Calculated properties

hexagonal intermetallic Sr2LaAu6 (P6/mmm, No. 191) by DFT-r2SCAN → stiffness matrix element C11 121 GPa, stiffness matrix element C12 100 GPa, stiffness matrix element C13 39.6 GPa, stiffness matrix element C33 67.7 GPa, stiffness matrix element C44 21.4 GPa
orthorhombic intermetallic V4Mn3Ga (Pmmm, No. 47) by DFT-r2SCAN → formation energy per atom -0.20 eV atom⁻¹
triclinic strontium hafnium zirconium oxide (Sr4Hf3ZrO12) (P-1, No. 2) by DFT-r2SCAN → mean atoms-in-molecules (AIM) charge on Sr 1.62 e, mean atoms-in-molecules (AIM) charge on Hf 2.68 e, mean atoms-in-molecules (AIM) charge on Zr 2.65 e, mean atoms-in-molecules (AIM) charge on O -1.43 e
monoclinic C13H9CdNO4 (C2/c, No. 15) by r2SCAN+rVV10 → calculated smallest valence-to-conduction band separation at the same k-point 3.57 eV
monoclinic RbCsSiSe2S (C2/m, No. 12) by r2SCAN+rVV10 → shortest Si–S bond length 2.21 Å, shortest Si–Se bond length 2.21 Å, shortest Rb–Se bond length 3.39 Å, shortest Cs–Se bond length 3.58 Å
monoclinic CaAsN (P21/m, No. 11) by DFT-r2SCAN → fraction of incident sunlight absorbed by an opaque specimen 65 %, T_lum (film thickness 10 nm) 41 %, width of the hyperbolic frequency range 0.00 eV, ⟨ε_2^inter⟩ (800–2500 nm) 6.2
Ba4Pt5P5 (Cmcm) by DFT-r2SCAN → mean atoms-in-molecules (AIM) charge on Ba 1.33 e, mean atoms-in-molecules (AIM) charge on Pt -0.61 e, mean atoms-in-molecules (AIM) charge on P -0.46 e
hexagonal intermetallic TaRuBe (P-62m, No. 189) by DFT-r2SCAN → g(E_F) 0.19 per eV per atom
tetragonal barium tin phosphide (BaSn2P2) (P42mc, No. 105) by r2SCAN+rVV10 → V_zz(P) -7.47 ×10²¹ V/m², asymmetry parameter η of the P EFG tensor 0.30
Cs2Rb2ZnBi2 (R-3m) by DFT-HSE06 → calculated bandgap 0.95 eV
tetragonal barium cadmium germanide (BaCd2Ge2) (I4/mmm, No. 139) by DFT-r2SCAN → V_zz(Ge) 7.34 ×10²¹ V/m², asymmetry parameter η of the Ge EFG tensor 0.00, unsigned quadrupole coupling constant (QCC) of Ge 34.8 MHz, maximum germanium nuclear quadrupole resonance (NQR) frequency 5.80 MHz
tetragonal aluminum tungsten oxide (Al2WO6) (P42/mnm, No. 136) by DFT-r2SCAN → K/μ 1.67, longitudinal speed of sound 8.23 km s⁻¹, shear-wave speed c_s 4.75 km s⁻¹, average sound velocity 5.27 km s⁻¹, characteristic Debye temperature Θ 738 K, minimum lattice thermal conductivity 2.2 W/m·K
Mg3In2Sn2 (C2/m) by DFT-r2SCAN → g(E_F) 0.31 per eV per atom
MgTiI4 (P2/m) by r2SCAN+U+rVV10 → cell volume per atom 34.6 Å³ per atom
HfTiCo2Ir2Al2 (P-4m2) by DFT-r2SCAN → formation energy per atom -0.88 eV atom⁻¹
monoclinic Al4SrBa2Na2F20 (P21/c, No. 14) by DFT-r2SCAN → energy above hull (E_hull) 1 meV/atom, cohesive energy 5.29 eV atom⁻¹, calculated density 3.99 g/cc [experiment: Al4SrBa2Na2F20 (bøgvadite): density = 3.85 g/cm³ (single crystal, specific gravity)]
tetragonal ScBaHS2 (P4/mmm, No. 123) by DFT-r2SCAN → mean atoms-in-molecules (AIM) charge on Ba 1.51 e, mean atoms-in-molecules (AIM) charge on Sc 1.87 e, mean atoms-in-molecules (AIM) charge on H -0.67 e, mean atoms-in-molecules (AIM) charge on S -1.36 e
tetragonal intermetallic Sr2MgZn4Sn3 (P-4m2, No. 115) by DFT-r2SCAN → ⟨ε_2^inter⟩ (800–2500 nm) 19
tetragonal intermetallic CoIrAl2 (P4/mmm, No. 123) by DFT-r2SCAN → unscreened Drude ħω_p 4.49 eV, lowest principal unscreened plasma frequency 4.07 eV, lowest plasmon energy 21.37 eV, fraction of incident sunlight absorbed by an opaque specimen 47 %, T_lum (film thickness 10 nm) 28 %, width of the hyperbolic frequency range 0.00 eV
monoclinic sodium nickel scandium oxide (Na3Ni2ScO6) (C2/m, No. 12) by r2SCAN+U → average electron effective mass 3.60 m₀
Cu6Ag (Immm) by DFT-r2SCAN → volume-normalized absorption cross section of a small nanosphere in water (400–700 nm) 28 μm²/μm³, volume-normalized absorption cross section of a small nanosphere in water (700–1350 nm) 1.1 μm²/μm³
tetragonal tungsten manganese boride (W2MnB2) (P4/mbm, No. 127) by DFT-r2SCAN → V_zz(B) -0.27 ×10²¹ V/m², asymmetry parameter η of the B EFG tensor 0.36, unsigned quadrupole coupling constant (QCC) of B 0.265 MHz, maximum boron nuclear quadrupole resonance (NQR) frequency 0.135 MHz
KFeF4 (Cmcm) by r2SCAN+U → average iron spin moment with its induced spin polarisation included 5 μ_B
La8PtIn2 (C2/m) by DFT-r2SCAN → stiffness matrix element C44 14.1 GPa, stiffness matrix element C55 13.5 GPa, stiffness matrix element C66 17.2 GPa, stiffness matrix element C15 -6.0 GPa, stiffness matrix element C25 8.3 GPa, stiffness matrix element C35 -0.6 GPa
Y3RhSi2 (Pnma) by DFT-r2SCAN → (ρλ)_max (worst transport axis) 104 ×10⁻¹⁶ Ω m², degree of transport spin polarisation 25 %
monoclinic intermetallic SrPt2Al3 (C2/m, No. 12) by DFT-r2SCAN → shortest Pt–Al bond length 2.44 Å, shortest Sr–Pt bond length 3.11 Å, shortest Sr–Al bond length 3.24 Å
orthorhombic intermetallic Au4GaSn5 (Immm, No. 71) by DFT-r2SCAN → width of the hyperbolic frequency range 0.00 eV, ⟨ε_2^inter⟩ (800–2500 nm) 61
cubic intermetallic MgAg2Al (Fm-3m, No. 225) by DFT-r2SCAN → Ag 4d PDOS at E_F (states/eV/Ag atom) 0.034, Al 3p PDOS at E_F (states/eV/Al atom) 0.41
hexagonal zirconium iron antimonide (ZrFeSb) (P63mc, No. 186) by DFT-r2SCAN → DOS at the Fermi level (SOC included) 0.35 per eV per atom
NiCr2PaO8 (I-4m2) by r2SCAN+U → average electron effective mass 4.90 m₀
triclinic C2H13NO12Se2U (P-1, No. 2) by r2SCAN+rVV10 → per-atom electron population of the occupied Se(4p) states 1.4, band center ε_4p − E_VBM of occupied Se states -5.20 eV
La2Ni3IrSn4 (P-4m2) by DFT-r2SCAN → cell volume per atom 20.7 Å³ per atom